First-principles data

Si covered by Dy₀.₆Ga₀.₄O₁.₅
functional: dielectric-dependent PBE0
remark: a learned potential made the glass; this method failed its lab check; 4f levels left out
calculated band gap of the dielectric: 5.335 eV

NiB on F-terminated diamond(110)
functional: r2SCAN
interface energy per unit area: -2.70 J m⁻²